According to r²SCAN, the (10-10) surface of LuAu3Sc2O6 (P63/mcm) has an E_surf of 1.08 J/m².
According to PBEsol, Ta35WN18(10-1) surface (Cm, #8) has an E_surf of 3.26 J/m².
At the r²SCAN level, the (103) surface of BaRhPdInPb (P4/nmm) shows an E_surf of 0.82 J/m².
At the r²SCAN+rVV10 level, SbC2N2F5(021) surface (Cmcm, #63) shows an E_surf of 0.16 J/m².
At the r²SCAN level, Mg15Te4Se11(201) surface (P21, #4) shows an E_surf of 0.45 J/m².
At the r²SCAN level, Mn3Ga2Al(100) surface (Cmmm, #65) shows an E_surf of 1.48 J/m².
At the r²SCAN+rVV10 level, Au2SiS3(-121) surface (P-1, #2) shows an E_surf of 0.50 J/m².
At the r²SCAN level, LiSrLa3ZnSb2O12(20-1) surface (P21, #4) shows an E_surf of 1.11 J/m².
According to r²SCAN, the (211) surface of Hf3InN (Pm-3m) has an E_surf of 1.67 J/m².
At the r²SCAN level, NaTi2TaC2O2(01-18) surface (R-3m, #166) shows an E_surf of 1.28 J/m².
According to r²SCAN, Sr2Sc2O5(011) surface (Ima2, #46) (remark: may be polar) has an E_surf of 1.30 J/m².
At the r²SCAN+rVV10 level, CsCuSc2Se4(110) surface (Cmcm, #63) shows an E_surf of 0.50 J/m².
At the r²SCAN level, the (210) surface of MgPd2Sb (Fm-3m) (remark: perhaps lowered by a distortion) shows an E_surf of 0.92 J/m².
According to r²SCAN, B2Se3(101) surface (Cc, #9) has an E_surf of 0.27 J/m².
According to r²SCAN, gamma-CaP2O6(11-1) surface (Cc, #9) (remark: may be polar) has an E_surf of 0.84 J/m².
At the r²SCAN+U+rVV10 level, VO2F(001) surface (P21/c, #14) shows an E_surf of 0.28 J/m².